Al(CH3CH(CH2)CH3)Br adsorbed on Al-terminated D023-ZrAl3(110); rev-vdW-DF2; shortest Al–Zr bond length between adsorbate and surface 2.80 Å; shortest adsorbate-surface Al-Al bond length 2.85 Å; shortest Br–Al bond length between adsorbate and surface 2.56 Å; Al-Br bond length of the adsorbed species 2.57 Å; Al-C bond length of the adsorbed species 1.99 Å; longest carbon-carbon bond length in the adsorbate 1.54 Å
cubic Ir (iridium) (Fm3̄m, no. 225), random distribution of I on the Ir sublattice, 5.8 per 100 lattice sites; GGA-PBEsol; density 21.5 g cm⁻³; relative volume difference from the pristine crystal with the same number of sites (uncertain by 0.5 percentage points or more) 3.3 %